Simulation summary

* the reaction Mo(CH3NCH2)(N(CH3)2)* → Mo(N(CH3)2)* + CH3NCH2* on Mo(111): harmonic transition-state theory on rev-vdW-DF2 (remark: this method missed its lab check on barriers) log10 of the forward rate constant in s⁻¹ (200 °C) 6.5, log10 of the forward rate constant in s⁻¹ (300 °C) 7.7, log10 of the forward rate constant in s⁻¹ (400 °C) 8.6, log10 of the backward rate constant in s⁻¹ (300 °C, per site at unit coverages) 7.1
* CH3C(CH2)CH3* → CH3C(CH)CH3* + H* on Ir(111): harmonic transition-state theory on rev-vdW-DF2 (remark: this method missed its lab check on barriers) log10 of the forward rate constant in s⁻¹ (200 °C) 11.3, log10 of the forward rate constant in s⁻¹ (300 °C) 11.5, log10 of the forward rate constant in s⁻¹ (400 °C) 11.7, log10 of the backward rate constant in s⁻¹ (300 °C, per site at unit coverages) 8.4, log10 of the reaction probability per collision from the gas (300 °C) 0.0
* AlBr2* → AlBr* + Br* on W(110): harmonic transition-state theory on optB88-vdW//rev-vdW-DF2 (remark: the same calculation in rev-vdW-DF2 missed its lab check on barriers; a bond is so stretched that an adsorbate may be little more than its pieces; the barrier may be far too high, as the path may not begin at the reactant's lowest pose; the path may not begin at the reactant's pose; the saddle is mainly another motion than the bond's breaking) log10 of the forward rate constant in s⁻¹ (200 °C) 8.4, log10 of the forward rate constant in s⁻¹ (300 °C) 9.1, log10 of the forward rate constant in s⁻¹ (400 °C) 9.5
* splitting of surface-bound CH2C(CH2)NH2 into surface-bound CH2C(CH)NH2 and one hydrogen adatom on the (001) face of beta-Mo2N terminated by molybdenum and nitrogen: harmonic transition-state theory on rev-vdW-DF2 (remark: this method missed its lab check on barriers; the program warned about an electronic state) log10 of the forward rate constant in s⁻¹ (200 °C) 8.4, log10 of the forward rate constant in s⁻¹ (300 °C) 9.2, log10 of the forward rate constant in s⁻¹ (400 °C) 9.7, log10 of the backward rate constant in s⁻¹ (300 °C, per site at unit coverages) 6.1
* reaction Ru(dmbd)* → Ru* + dmbd* on Ru(0001), dmbd: 2,3-dimethylbutadiene: harmonic transition-state theory on r2SCAN+rVV10//rev-vdW-DF2 (remark: the same calculation in rev-vdW-DF2 missed its lab check on barriers; DFT didn't follow the whole path) log10 of the forward rate constant in s⁻¹ (200 °C) 5.1, log10 of the forward rate constant in s⁻¹ (300 °C) 6.2, log10 of the forward rate constant in s⁻¹ (400 °C) 6.9, log10 of the backward rate constant in s⁻¹ (300 °C, per site at unit coverages) 4.7
* elementary step Al(CH2CHCH2)Cl2* → Al(CH2CHCH2)Cl* + Cl* at the Al/Co-terminated (110) surface of CoAl: harmonic transition-state theory on r2SCAN+rVV10//rev-vdW-DF2 (remark: the same calculation in rev-vdW-DF2 missed its lab check on barriers; the slab's lower magnetic state isn't used) log10 of the forward rate constant in s⁻¹ (200 °C) 12.3, log10 of the forward rate constant in s⁻¹ (300 °C) 12.3, log10 of the forward rate constant in s⁻¹ (400 °C) 12.4, log10 of the backward rate constant in s⁻¹ (300 °C, per site at unit coverages) 9.3, log10 of the reaction probability per collision from the gas (300 °C) 0.0
* surface reaction ScI3(ads) → ScI2(ads) + I(ads) on ScSi(010) with mixed Sc/Si termination (c < a < b): harmonic transition-state theory on RPBE//rev-vdW-DF2 log10 of the forward rate constant in s⁻¹ (200 °C) 6.4, log10 of the forward rate constant in s⁻¹ (300 °C) 7.5, log10 of the forward rate constant in s⁻¹ (400 °C) 8.2, log10 of the reaction probability per collision from the gas (300 °C) 0.0
* *Al(C2H5)Cl → *Al(C2H5) + *Cl on Al3Ta(110) (Al-terminated): harmonic transition-state theory on rev-vdW-DF2 (remark: this method missed its lab check on barriers; no saddle was found on the path) log10 of the forward rate constant in s⁻¹ (200 °C) 8.3, log10 of the forward rate constant in s⁻¹ (300 °C) 9.3, log10 of the forward rate constant in s⁻¹ (400 °C) 9.9
* the reaction CH3CH2CH2* → CH3CHCH2* + H* on Ni-terminated δ-Ni2Si(100) (axes b < a < c): harmonic transition-state theory on rev-vdW-DF2 (remark: this method missed its lab check on barriers) log10 of the forward rate constant in s⁻¹ (200 °C) 12.6, log10 of the forward rate constant in s⁻¹ (300 °C) 12.7, log10 of the forward rate constant in s⁻¹ (400 °C) 12.8, log10 of the backward rate constant in s⁻¹ (300 °C, per site at unit coverages) 9.0
* CNC(CH3)NC* → CNC(CH2)NC* + H* on Rh(111): harmonic transition-state theory on r2SCAN+rVV10//rev-vdW-DF2 (remark: the same calculation in rev-vdW-DF2 missed its lab check on barriers; the slab's lower magnetic state isn't used) log10 of the forward rate constant in s⁻¹ (200 °C) -2.4, log10 of the forward rate constant in s⁻¹ (300 °C) 0.1, log10 of the forward rate constant in s⁻¹ (400 °C) 1.9, log10 of the backward rate constant in s⁻¹ (300 °C, per site at unit coverages) 6.0
* reaction AlH2(acac)* → AlH(acac)* + H* on Al/Rh-terminated RhAl(110), acac: acetylacetonate: harmonic transition-state theory on optB88-vdW//rev-vdW-DF2 (remark: the same calculation in rev-vdW-DF2 missed its lab check on barriers) log10 of the forward rate constant in s⁻¹ (200 °C) 13.0, log10 of the forward rate constant in s⁻¹ (300 °C) 13.0, log10 of the forward rate constant in s⁻¹ (400 °C) 13.0, log10 of the backward rate constant in s⁻¹ (300 °C, per site at unit coverages) 12.6, log10 of the reaction probability per collision from the gas (300 °C) 0.0
* elementary step SiHOCH(CH3)2* + * → CH3CH(CH3)O* + SiH* on Si-terminated TiSi2(111) in the C54 phase: harmonic transition-state theory on RPBE//rev-vdW-DF2 log10 of the forward rate constant in s⁻¹ (200 °C) 1.8, log10 of the forward rate constant in s⁻¹ (300 °C) 3.5, log10 of the forward rate constant in s⁻¹ (400 °C) 4.8, log10 of the backward rate constant in s⁻¹ (300 °C, per site at unit coverages) 7.6
* elementary step SiH2CH3* → CH3* + SiH2* over the Si termination of hexagonal MoSi2(10-11): harmonic transition-state theory on optB88-vdW//rev-vdW-DF2 (remark: the same calculation in rev-vdW-DF2 missed its lab check on barriers; the barrier may be far too high, as the path may not begin at the reactant's lowest pose) log10 of the forward rate constant in s⁻¹ (200 °C) 3.1, log10 of the forward rate constant in s⁻¹ (300 °C) 4.7, log10 of the forward rate constant in s⁻¹ (400 °C) 5.8, log10 of the backward rate constant in s⁻¹ (300 °C, per site at unit coverages) 4.2
* the reaction CH3CH(CH)NC(CH3)NCH(CH)CH3* → CH3CH(C)NC(CH3)NCH(CH)CH3* + H* on Co(0001): harmonic transition-state theory on rev-vdW-DF2 (remark: this method missed its lab check on barriers) log10 of the forward rate constant in s⁻¹ (200 °C) 9.0, log10 of the forward rate constant in s⁻¹ (300 °C) 9.8, log10 of the forward rate constant in s⁻¹ (400 °C) 10.3, log10 of the backward rate constant in s⁻¹ (300 °C, per site at unit coverages) 8.5
* NCCHO* → CHCN* + O* on Cu(111): harmonic transition-state theory on RPBE//rev-vdW-DF2 (remark: the reactant is unbound in this method, so this means little) log10 of the forward rate constant in s⁻¹ (200 °C) -2.8, log10 of the forward rate constant in s⁻¹ (300 °C) -0.1, log10 of the forward rate constant in s⁻¹ (400 °C) 1.7
* *CNH → *CN + *H on CoSi2(111) (Si-terminated): harmonic transition-state theory on optB88-vdW//rev-vdW-DF2 (remark: the same calculation in rev-vdW-DF2 missed its lab check on barriers) log10 of the forward rate constant in s⁻¹ (200 °C) -0.2, log10 of the forward rate constant in s⁻¹ (300 °C) 1.9, log10 of the forward rate constant in s⁻¹ (400 °C) 3.4, log10 of the backward rate constant in s⁻¹ (300 °C, per site at unit coverages) 2.6
* the reaction CH3CH2CH2* → CH3CH2CH* + H* on Si-terminated Mo3Si(110): harmonic transition-state theory on r2SCAN+rVV10//rev-vdW-DF2 (remark: the same calculation in rev-vdW-DF2 missed its lab check on barriers) log10 of the forward rate constant in s⁻¹ (200 °C) 3.9, log10 of the forward rate constant in s⁻¹ (300 °C) 5.5, log10 of the forward rate constant in s⁻¹ (400 °C) 6.7, log10 of the backward rate constant in s⁻¹ (300 °C, per site at unit coverages) 10.9
* COH_ads → CO_ads + H_ads on aluminum-terminated theta-phase CuAl2(001): harmonic transition-state theory on rev-vdW-DF2 (remark: this method missed its lab check on barriers) log10 of the forward rate constant in s⁻¹ (200 °C) 4.1, log10 of the forward rate constant in s⁻¹ (300 °C) 5.5, log10 of the forward rate constant in s⁻¹ (400 °C) 6.5, log10 of the backward rate constant in s⁻¹ (300 °C, per site at unit coverages) 3.1
* the reaction CH2C(CH)O* + O* → CH2C(C)O* + OH* on Pt(111): harmonic transition-state theory on optB88-vdW//rev-vdW-DF2 (remark: the same calculation in rev-vdW-DF2 missed its lab check on barriers) log10 of the forward rate constant in s⁻¹ (200 °C, per site at unit coverages) -1.0, log10 of the forward rate constant in s⁻¹ (300 °C, per site at unit coverages) 1.5, log10 of the forward rate constant in s⁻¹ (400 °C, per site at unit coverages) 3.2, log10 of the backward rate constant in s⁻¹ (300 °C, per site at unit coverages) 1.2
* *AlH2(CH3) → *AlH(CH3) + *H on RuAl(100) (Al-terminated): harmonic transition-state theory on optB88-vdW//rev-vdW-DF2 (remark: the same calculation in rev-vdW-DF2 missed its lab check on barriers; the saddle has no imaginary mode on a rigid slab) log10 of the forward rate constant in s⁻¹ (200 °C) 1.7, log10 of the forward rate constant in s⁻¹ (300 °C) 3.7, log10 of the forward rate constant in s⁻¹ (400 °C) 5.1, log10 of the backward rate constant in s⁻¹ (300 °C, per site at unit coverages) 10.0, log10 of the reaction probability per collision from the gas (300 °C) 0.0
* the reaction Ti(N(CH3)2)2(NH2)(Cp)* → Ti(N(CH3)2)2(Cp)* + NH2* on N/Ti-terminated TiN(100): harmonic transition-state theory on optB88-vdW//rev-vdW-DF2 (remark: the same calculation in rev-vdW-DF2 missed its lab check on barriers) log10 of the forward rate constant in s⁻¹ (200 °C) 2.2, log10 of the forward rate constant in s⁻¹ (300 °C) 4.0, log10 of the forward rate constant in s⁻¹ (400 °C) 5.3, log10 of the backward rate constant in s⁻¹ (300 °C, per site at unit coverages) 3.4
* the reaction (Cp)* → cyclo[CCHCHCHCH]* + H* on Si-terminated NbSi2(10-12): harmonic transition-state theory on r2SCAN+rVV10//rev-vdW-DF2 (remark: the same calculation in rev-vdW-DF2 missed its lab check on barriers) log10 of the forward rate constant in s⁻¹ (200 °C) 4.1, log10 of the forward rate constant in s⁻¹ (300 °C) 5.7, log10 of the forward rate constant in s⁻¹ (400 °C) 6.9
* CH3OH* -> CH2OH* + H* on γ-TiAl(110) with Al termination: harmonic transition-state theory on optB88-vdW//rev-vdW-DF2 (remark: the same calculation in rev-vdW-DF2 missed its lab check on barriers) log10 of the forward rate constant in s⁻¹ (200 °C) -4.2, log10 of the forward rate constant in s⁻¹ (300 °C) -1.4, log10 of the forward rate constant in s⁻¹ (400 °C) 0.6, log10 of the backward rate constant in s⁻¹ (300 °C, per site at unit coverages) -1.2, log10 of the reaction probability per collision from the gas (300 °C) -11.3